FeZn3 in I4/mmm | r²SCAN | magnetization M: 0.00 μ_B/atom
CuCs5O2Se in #123 | r2SCAN+rVV10 | magnetization M: 0.00 μ_B/atom
potassium niobium vanadium oxide (KNbV2O8) in #62 | r2SCAN+rVV10 | cell volume per atom: 14.5 Å^3/atom
neodymium iridium germanide (NdIr2Ge2) in #139 | r²SCAN | cell volume per atom: 18.2 Å^3/atom
K2LiAlN2 in Ibam | r²SCAN | cell volume per atom: 14.4 Å^3/atom
DyPtAuIn in F-43m | PBE (remark: 4f moments left out) | magnetization M: 0.00 μ_B/atom
titanium aluminum nitride (Ti3AlN) in #221 | PBE | G: 43 GPa | Young's modulus of elasticity: 118 GPa
vanadium iridium silicide (V6IrSi) in #200 | r²SCAN | cell volume per atom: 13.1 Å^3/atom
elpasolite CrKCs2F6 | r2SCAN+U+rVV10 | calculated direct band gap: 4.23 eV
Ba2ThO4 in C2/m | r²SCAN | ΔHf: -3.34 eV/atom
FeK4Te3O12 in #160 | r²SCAN | ρ_calc: 4.90 g/cm^3 | ΔE vs. competing phases: 32 meV per atom | cohesive energy of the solid: 3.91 eV/atom
Si7B6O23 in #46 | r²SCAN | magnetization M: 0.00 μ_B/atom
PbCN2 in Pnma | HSE06 | calculated direct band gap: 2.87 eV
HgHfCs2Po4 in #121 | r2SCAN+rVV10 | calculated bandgap energy: 1.67 eV
cubic cesium titanium iodide | r2SCAN+rVV10 | reaction energy for release of solid iodine: 0.70 eV per I atom | first-step mass loss due to I release: 11.8 %
radium lanthanum bismuth oxide (Ra2LaBiO6) in #146 | r²SCAN | ρ_calc: 7.93 g/cm^3 | ΔE vs. competing phases: 158 meV per atom | cohesive energy of the solid: 4.99 eV/atom